Calculated properties

Within MACE-MPA-0+D3(BJ) (machine-learned potential), Se4O9 in #148 (remark: without LO-TO splitting) is found to have a highest Γ-point phonon frequency of 751 cm^-1.
Within DFT-PBEsol, Ti3MoAl2C2 in #156 (remark: without LO-TO splitting) is found to have a highest Γ-point phonon frequency of 688 cm^-1.
CeOHI in #166 was studied in MACE-MPA-0+D3(BJ) (machine-learned potential) (remark: without LO-TO splitting), where its highest Γ-point phonon frequency equals 1219 cm^-1.
Within PET-OMat-S (machine-learned potential), InZnGa6 in P4/mmm (remark: without LO-TO splitting) is found to have a highest Γ-point phonon frequency of 137 cm^-1.
Within DFT-PBEsol, MoFe3Si2 in #123 (ε_[001] = +0.8%, uniaxial) (remark: without LO-TO splitting) is found to have a highest Γ-point phonon frequency of 436 cm^-1.
Within r2SCAN+D3(BJ), rubidium hydrosulfide in #63 (ε_biax = -2% in the (001) plane) (remark: without LO-TO splitting) is found to have a highest Γ-point phonon frequency of 2631 cm^-1.
Within DFT-r2SCAN, HfNb3Si2C6 in #156 (remark: without LO-TO splitting) is found to have a highest Γ-point phonon frequency of 725 cm^-1.
Within DFT-r2SCAN, ScAgGaSn in #47 (remark: without LO-TO splitting) is found to have a highest Γ-point phonon frequency of 237 cm^-1.